Computed values

tetragonal V₅RuGe₂ [P4̄m2] / GGA-PBEsol / density of states within about 0.2 eV of the Fermi level 0.523 states/eV per atom / shear modulus (Hill average) 123.0 GPa / Young's modulus (Hill average) 311.3 GPa / elastic constant C11 394.6 GPa / elastic constant C12 135.3 GPa / elastic constant C13 122.3 GPa